Simulation summary

| formula | symmetry | system | theory | remark | result |
|---|---|---|---|---|---|
| Mg on Ti's site in amorphous Ti47N33O20 | - | mean over sites | r2SCAN | a learned potential made the glass | net Bader charge of Mg 1.71 e; volume of the Bader basin of Mg 4.7 Å^3; magnetic moment of Mg 0 μ_B; NN distance around Mg 2.04 Å |
| F-terminated Si(100)-(2×1), one F per dimer atom | - | etch step (*O)2(*SiF)SiF + F(g) → (*O)2SiF2 + *SiF• (F• breaking the Si-Si dimer bond; O inserted in two of its back bonds), cell area 1.18 nm² | r2SCAN+rVV10 | - | ZPVE correction to ΔE_rxn (product relative to separated reactants) 0.07 eV |
| ferroelectric Pca2_1 ZrO2(001) film sandwiched between N-terminated HfN(111) electrodes under short-circuit conditions | - | tFE = 8 cation layers, B1-HfN strained to the FE lattice, abrupt monodomain model, P vs. cubic fluorite | r2SCAN+rVV10 | not checked against measurements; an electrode reconstructed | normalized out-of-plane polarization P/P_bulk in the middle of the film 105 % |
| amorphous gallium zinc oxide with an atomic Ga:Zn ratio of 2:1 | - | O atom (bonded to 3 Ga; 2.82 Å from the defect) at an O vacancy holding one H (charge -1; as H on metal; the missing O was bonded to 2 Ga and 1 Zn; nearest metals Ga at 1.6 Å, Zn at 1.8 Å, Ga at 3.1 Å, Zn at 3.4 Å and Ga at 3.5 Å) | r2SCAN | not checked against measurements; a learned potential made the glass; metals trap two of the electrons; without the cell's charged background, about 0.2 eV higher per unit of positive charge; with the core hole its sign may differ | initial-state contribution to the O 1s binding energy shift from the average over O atoms in the defect-free film -0.13 eV; initial-state chemical shift of the O 1s XPS binding energy from the same atom's defect-free value 0.04 eV |
| RuSi | Pm-3m | under a constant hydrostatic pressure of 8 GPa, in shear on (110) along [001], other stresses relaxed, stress and strain counted from the hydrostatic state | r2SCAN | past the first instability in r2SCAN | strain normal to the shear plane at 35% shear strain 9.7 % |
| intermediate in the aqueous oxidation of the Si-H bond of Si(SiH3)2(OH)-H (a cluster model of silicon) by H2O2 with NH3 | - | 3 further explicit waters, etchant at 1 mol/L, its parts already together, multistep oxidation; at this point: adduct | B3LYP-D4/C-PCM | - | r(Si–H_leaving) 1.489 Å |
| aqueous Al(OH)2(H2O)-OAl(OH)2(H2O) + Cl⁻ reaction (Al–O cleavage, Al2O3 cluster model) | - | plus 3 explicit H2O, etchant conc. 1 M, route beginning with attachment of the incoming group to the metal | ωB97M-V/SMD//B3LYP-D4 | this method missed its lab check; includes the metal's uptake of water; the metal may hold too few waters; forms with a further bridge, which can be much lower, were left out | electronic energy change from separated reactants to the intermediate in which the metal has gained a ligand other than water and the bond is still intact -80.8 kJ/mol; electronic energy of the product complex relative to the isolated reactants -61.1 kJ/mol |
| alpha-quartz GeO2 | P3_121 | O vacancy, spin state with total moment 0 μB for defect charge +2 and 1 μB for defect charge +1 | HSE06 + one-dimensional multiphonon theory | one charge is never the lowest (negative U); one vibration describes it poorly; from an extrapolated curve; other routes probably dominate; such values missed their lab check badly, and real capture can be far faster | direct NMP electron capture cross section, 300 K, charge state +2 2e-18 cm²; direct NMP electron capture cross section, 150 K, charge state +2 4.9e-24 cm²; direct NMP electron capture cross section, 450 K, charge state +2 1.6e-16 cm²; electron trapping coefficient at 300 K via direct multiphonon emission, trap charge state +2 prior to capture 3.6e-11 cm³/s; activation energy of the electron capture cross-section near 300 K, charge state +2 0.34 eV |
| (Ca,Ta)-codoped Hf0.5Zr0.5O2 in the non-polar Pbcn phase, with Ca on 3.12% and Ta on 6.25% of cation sites | - | no applied stress, one SQS realization with cell contents Zr15Hf14Ta2CaO64 | PBEsol | not checked against measurements | energy relative to the polar orthorhombic Pca2_1 phase 79.5 meV per formula unit |
| amorphous indium gallium oxide with an atomic In:Ga ratio of 3:1 | - | Ga atom (bonded to 5 O at 1.82 to 2.22 Å), sample 7, generated by quenching, no defect introduced | r2SCAN with semicore states | such values missed their lab check; a learned potential made the glass | ⁷¹Ga C_Q 16.8 MHz |
| the aqueous cleavage of the Si-C bond of Si(OH)2-CH2 in the ring Si(OH)2CH2(SiH2CH2) (a cluster model of SiC or SiCO) by acid hydrolysis with H3O⁺ | - | 3 further explicit waters, etchant at 1 mol/L, direct path with no adduct | DLPNO-CCSD(T)/CBS//B3LYP-D4 plus ωB97M-V/SMD solvation | this method missed its lab check; probably too high, as the hydronium must stay beside the bond | overall free-energy barrier ΔG‡ (25 °C, largest climb from the reactants or any earlier minimum) 122.3 kJ/mol; log10 of the reaction rate per bond in 1/s from the Eyring equation at 25 °C with 1 M etchant -8.6 |
| zinc-blende InP | - | H interstitial next to a substitutional Sn impurity at the In site, most stable geometry for each charge state | r2SCAN | - | relaxation volume in charge state 0 9.3 Å^3; slope of the defect formation energy versus biaxial strain in the (001) plane (tensile positive) for charge state 0 -36 meV/%; dE_f/dε for uniaxial stress ∥ [110] (ε > 0 in tension, q = 0, min. over orientations) -38 meV/%; rate of change of the formation energy with uniaxial-stress tensile strain along [110], q = 0, highest value over orientations 2 meV/% |
| monoclinic HfO2 | P2_1/c | Hf vacancy next to a substitutional W impurity at the Hf site, spin state with total moment 0 μB for defect charge 0 and 1 μB for defect charge -1 | DD-r2SCAN | one charge is never the lowest (negative U); from an extrapolated curve; such values missed their lab check | structural relaxation energy of the q = 0 state from the atomic positions of the q = -1 state 3.04 eV |
| a Ga vacancy near the interface of SiO2 on the polar faces of GaN | - | 3.9 Å into the GaN from interface 2, the N face, (000-1), of GaN against SiO2, at a site bonded to 4 N | r2SCAN | one site in one model; a metastable level in HSE06; the defect moves or rebonds away from this site; the same calculation in HSE06 missed its lab check | energy of the +1/0 transition level relative to the valence-band edge of GaN 0.07 eV |
| clean AlSb(110) | - | neutral Mg atom on Al's site, 1.61 nm² cell | r2SCAN+rVV10 | - | avg. Mg-host bond length (top atomic layer) 2.76 Å; average Mg–host bond length for Mg in the second atomic layer 2.82 Å; mean Mg–host bond distance with Mg in the 3rd atomic layer 2.77 Å; mean length of the Mg atom's bonds to the host in the fourth atomic layer 2.76 Å; mean bond length ⟨d(Mg–host)⟩ for Mg at a site in the 6th atomic layer 2.76 Å |
| wurtzite Al0.67Sc0.33N(0001) thin-film capacitor with its top and bottom Mo(110) electrodes shorted together | - | 8 cation planes thick, ordered alloy with zigzag chains of the rarer cation, at +1% biaxial strain, bcc Mo strained to fit the film, abrupt single-domain model, planes counted from the interface that the polarization points away from | r2SCAN+rVV10 | not checked against measurements | cation–anion polar displacement along the film normal in cation plane 1 0.51 Å; cation–anion polar displacement along the film normal in cation plane 2 0.48 Å; cation–anion polar displacement along the film normal in cation plane 3 0.48 Å; cation–anion polar displacement along the film normal in cation plane 4 0.48 Å; cation–anion polar displacement along the film normal in cation plane 5 0.48 Å; cation–anion polar displacement along the film normal in cation plane 6 0.48 Å |
| β-Ga2O3 | C2/m | Be on Ga's site next to C on O's site, charge +1, at a 4-fold site of Ga, 4-fold site of Ga and a 3-fold site of O, C1 symmetry, local vibrational mode: the 2nd highest of 3, shared by the defect's Be and C | r2SCAN | its lab check passed, but had no case like this | harmonic vibrational frequency 1084 cm^-1; harmonic wavenumber ν̃ with the defect's carbon-12 atom replaced by carbon-13 1078 cm^-1; ω_harm (¹⁶O→¹⁸O, one O at 1.51 Å from defect Be) 1076 cm^-1 |
| Hf0.5Zr0.5O2 in the tetragonal P42/nmc structure with Sc replacing 3.12% of the cations and H replacing 1.56% of the anions | - | no applied stress, one SQS realization with cell contents Zr16Hf15ScO63H | r2SCAN+rVV10 | this method missed its lab check | energy relative to the polar orthorhombic Pca2_1 phase 51.1 meV per formula unit |
| cubic Y2O3 | Ia-3 | substitutional Si impurity at the Y site, at the Y site with 6 O neighbors (average distance 2.28 Å), spin moment 1 μB in the 0 charge state and 0 μB in the -1 charge state, with the 0 charge state in a metastable structure | HSE06 | it has rearranged away from the named sites; one charge is never the lowest (negative U); the host also self-traps holes; such barriers missed their lab check, and real ones can be far lower | Marcus activation energy for hole capture by the defect in charge state -1 0.90 eV |
| one Al adatom at the A step of Rh(111), the step with a square microfacet | - | - | transition-state theory on RPBE with PBEsol's prefactor | the same calculation in r2SCAN+rVV10 missed its lab check on barriers; the prefactor is assumed, and may be tenfold off | push-out rate per path for descending the step at 25 °C 6.4e+06 s⁻¹; push-out rate per path for descending the step at 100 °C 9.4e+07 s⁻¹; push-out rate per path for descending the step at 250 °C 2e+09 s⁻¹; push-out rate per path for descending the step at 400 °C 1.1e+10 s⁻¹ |
| alpha-GaN | - | F interstitial next to a substitutional Ca impurity at the Ga site, most stable geometry for each charge state | DD-r2SCAN | not checked against measurements | Ω_rel for q = -2 with EF at the valence-band maximum 19.0 Å^3; V_rel (q = -2, EF = CBM) 7.0 Å^3; change in formation energy per unit tensile biaxial strain in the (001) plane for charge state -2 with the Fermi level at the valence band maximum -364 meV/%; strain sensitivity of the defect formation energy under [100] uniaxial tensile stress, signed minimum over orientations (q = -2, Fermi level at VBM) -132 meV/%; max ∂E_form/∂ε for [100] uniaxial stress, tension positive, maximum taken over orientations, charge state q = -2, εF = VBM -104 meV/% |
| cyclo[CH(CH2CH3)CH2CH2CH2CH2]* ⟶ cyclo[C(CH2CH3)CH2CH2CH2CH2]* + H* on NiAl(100) with Al termination | - | - | RPBE//rev-vdW-DF2 | further bonds break past the saddle; the reactant is unbound in this method, so this means little | transition-state energy relative to the adsorbed reactant 1.28 eV |
| amorphous Ta3N5 network | - | one H2 molecule, lowest-energy site in one cell, centered 2.31 Å from the nearest atom of the pristine glass, shortest contact H–N 2.12 Å | PBE0-D3(BJ) on r2SCAN+rVV10 geometries | not checked against measurements; a learned potential made the glass; for the intact gas, which may also react with the glass | solution energy E_sol (gas-phase reference, negative = bound) 0.17 eV |
| hydroxylated anatase TiO2(001), with 4.7 terminal OH per nm² | - | reaction OH* + H2O2 → OOH* + H2O (surface group's replacement), 1.28 nm² cell | r2SCAN+rVV10 | - | TS distance between the H and O atoms that become bonded 1.35 Å; TS distance between the Ti and O atoms that become bonded 2.13 Å; R(O-H) in the transition-state geometry, bond broken 1.13 Å; R(Ti-O) in the transition-state geometry, bond broken 2.26 Å; lower bound on the imaginary mode frequency at the first-order saddle point 474 cm^-1 |
| monoclinic ZrO2 | P2_1/c | O vacancy next to a substitutional Cl impurity at the O site, defect charge -1, O site with CN = 3, host d(O–Zr) = 2.05–2.16 Å | r2SCAN | - | Zr QTAIM charge (single atom, 4.3 Å from the defect centre, lower-valued of 2 site types there) 2.42 e; partial charge q from Bader analysis of one Zr atom 4.3 Å away from the defect center, the higher in signed value of 2 types there 2.63 e; Zr Bader charge (one atom, 5.1 Å from the defect center) 2.60 e; O Bader charge (one atom, 5.6 Å from the defect center) -1.30 e |
| beta-Si3N4 | P63/m | interstitial Ag, charge 0, spin 1/2, about C3h symmetry, nucleus: Ag with 9 N at 2.53 to 2.86 Å and 3 Si at 2.71 Å, part of the defect and with the most spin | HSE06 | - | integrated spin magnetization in the atom's Voronoi volume 0.426 electrons; site-projected net spin of s character (PAW sphere) 0.162 electrons; PAW-sphere p spin population of the atom 0.002 electrons; d-projected spin magnetization within the atom's PAW sphere -0.032 electrons; Nf↑ − Nf↓ in the atom's PAW sphere 0.001 electrons |
| aqueous-phase Ge–Si bond scission by HF + H3O⁺ in the SiGe model cluster GeH2(OH)-SiH3 | - | microsolvated by 3 additional H2O, c(preassociated etchant) = 1 mol/L, direct path without an adduct | PBE0-D3(BJ)/SMD//B3LYP-D4 | this method missed its lab check; the change with temperature is unreliable; ωB97M-V's barriers for Ge and SiGe are far above those from measured etch rates | log10 k (Eyring, per bond, k in s⁻¹, 80 °C, 1 M preassociated etchant) -13.1 |
| InP(110) clean surface | - | reaction Sb (adatom) + P (top layer) → Sb (top layer) + P (adatom) (an adatom's exchange into the top layer), surface supercell of 1.47 nm² | RPBE//r2SCAN+rVV10 | not checked against measurements | activation barrier 0.95 eV; Ea,rev (from an intermediate) 0.53 eV |
| gaseous TiF4(PMe3) | - | name: tetrafluoro(trimethylphosphine)titanium | binary-encounter-Bethe (BEB) theory on G0W0 levels//ωB97X-D3(BJ) | not checked against measurements | Maxwellian-averaged ionization rate coefficient at an electron temperature of 2 eV 2.1e-16 m³/s; Maxwellian-averaged ionization rate coefficient at an electron temperature of 3 eV 2.2e-15 m³/s; Maxwellian-averaged ionization rate coefficient at an electron temperature of 5 eV 1.8e-14 m³/s; Maxwellian-averaged ionization rate coefficient at an electron temperature of 10 eV 1.1e-13 m³/s |
| α-quartz SiO2(10-10) with 7.6 vicinal silanols per nm² | - | etch step (*O)2SiF2 + HF(g) → (*O)SiF3 + *OH (HF breaking the Si-O back bond; once the site has reacted with 1 HF), in-plane cell area of 1.31 nm² | transition-state theory on RPBE//r2SCAN+rVV10 | r2SCAN+rVV10 missed its lab check on barriers | log10 reaction rate (s⁻¹ per free site, from gas, 1 Torr, 250 °C) -9.6; log10 reaction rate (s⁻¹ per free site, from gas, 1 Torr, 600 °C) -4.8; log base 10 of the per-second reaction rate constant of the adsorbed species at 25 °C -15.4; log base 10 of the per-second reaction rate constant of the adsorbed species at 250 °C -3.5; log base 10 of the per-second reaction rate constant of the adsorbed species at 600 °C 2.9 |
| amorphous InGaZnO_x (In/Ga/Zn molar ratio 5/1/6) | - | Zn atom (bonded to 4 O; 2.00 Å from the defect) at an O vacancy (charge +2; the missing O was bonded to 4 Zn; nearest metals Zn at 2.0 Å, Zn at 2.1 Å, Zn at 2.1 Å, Zn at 2.3 Å and Ga at 3.3 Å) | r2SCAN | not checked against measurements; a learned potential made the glass; without the cell's charged background, about 0.2 eV higher per unit of positive charge; with the core hole its sign may differ | initial-state contribution to the Zn 1s binding energy shift from the average over Zn atoms in the defect-free film 0.48 eV; initial-state chemical shift of the Zn 1s XPS binding energy from the same atom's defect-free value 0.65 eV |
| Ti | P6_3/mmc | S–vacancy complex, S neighboring 10 Ti, incl. vacancy formation, μ_S from H2S with H2 as product | PBEsol on rescaled r2SCAN geometries | not checked against measurements | E_sol (no ZPE) -1.26 eV; ΔE_sol (with r2SCAN ZPE correction) -1.36 eV |